Q: What does PET-MAD-S 1.6 (machine-learned potential) give for Ta$_{4}$CN$_{2}$ (space group I4/mmm)?
A: The shear modulus (Hill average) is 107.9 GPa, the Young's modulus (Hill average) is 282.2 GPa, the elastic constant C11 is 484.0 GPa, the elastic constant C12 is 123.0 GPa, the elastic constant C13 is 130.9 GPa and the elastic constant C33 is 467.8 GPa.

Task: estimate the PET-OMat-S (machine-learned potential) result for InSr$_{2}$SbS$_{6}$ (space group Pmm2).
Answer: shear modulus (Hill average) 14.04 GPa and Young's modulus (Hill average) 37.64 GPa

Task: estimate the MACE-MPA-0 (machine-learned potential) result for LaTiNSe2 (space group I212121).
Answer: shear modulus (Hill average) 23.67 GPa and Young's modulus (Hill average) 64.68 GPa

Task: estimate the PET-MAD-S 1.6 (machine-learned potential) result for W$_{2}$VTa (space group Pmmm).
Answer: shear modulus (Hill average) 81.47 GPa, Young's modulus (Hill average) 214.9 GPa, Poisson's ratio (Hill average) 0.319, longitudinal speed of sound in a polycrystal 4.414 km/s, transverse speed of sound in a polycrystal 2.277 km/s and elastic Debye temperature 302.2 K

Q: What does SevenNet-l3i5 (machine-learned potential) give for ordered Ta$_{0.5}$Nb$_{0.5}$Ni$_{3}$ (space group Pmm2)?
A: The shear modulus (Hill average) is 56.65 GPa, the Young's modulus (Hill average) is 155.7 GPa, the Poisson's ratio (Hill average) is 0.374, the longitudinal speed of sound in a polycrystal is 5.172 km/s, the transverse speed of sound in a polycrystal is 2.321 km/s and the elastic Debye temperature is 337.1 K.

Q: What does EAM (force field) give for Co$_{4}$MoTa (space group F$\bar{4}$3m)?
A: The shear modulus (Hill average) is 71.12 GPa, the Young's modulus (Hill average) is 188.7 GPa, the elastic constant C11 is 254.6 GPa, the elastic constant C12 is 145.0 GPa, the elastic constant C44 is 84.66 GPa and the Poisson's ratio (Hill average) is 0.327.

Task: estimate the PET-OMat-S (machine-learned potential) result for WMoN2 (space group P-3m1).
Answer: shear modulus (Hill average) 221.0 GPa, Young's modulus (Hill average) 548.2 GPa, elastic constant C11 566.6 GPa, elastic constant C12 225.6 GPa, elastic constant C13 216.2 GPa and elastic constant C33 732.6 GPa

Q: What does PET-OMat-S (machine-learned potential) give for Ti4AlGeC2 (space group P-6m2)?
A: The shear modulus (Hill average) is 109.3 GPa, the Young's modulus (Hill average) is 261.5 GPa, the elastic constant C11 is 288.7 GPa, the elastic constant C12 is 82.09 GPa, the elastic constant C13 is 62.98 GPa and the elastic constant C33 is 298.6 GPa.